Calculated properties

Compound & Symmetry & System & Method & Remark & Result \\
\hline
Ag4 B1 C1 & P4/mmm & - & PBEsol & - & volume 14.1 Å³ per atom \\
Ba3 La1 O4 & C2/m & (001)-plane biaxial strain: -4.5% & SevenNet-0 (machine-learned potential) & without LO-TO splitting & highest zone-center phonon frequency 342 cm⁻¹ \\
Al2 Ta1 Ti3 W6 & Imm2 & - & EAM (force field) & doubtful: it relaxed to a cell whose proportions differ from the given one's by over 8% & bulk modulus 204 GPa \\
Ba2 Ir1 O4 & I4/mmm & - & optB88-vdW & - & volume 15.9 Å³ per atom \\